First-principles data

According to r²SCANh, Nb<sub>3</sub>NaO<sub>5</sub>F<sub>6</sub> (P6<sub>3</sub>22) (remark: without LO-TO splitting) has a highest optical phonon frequency at Γ of 866 1/cm.
According to r²SCAN's bands fitted to HSE06's (with spin-orbit coupling), Sc<sub>2</sub>SeS (R3m) has a HSE06+SOC band gap of the bands used (negative for band overlap) of -0.33 eV.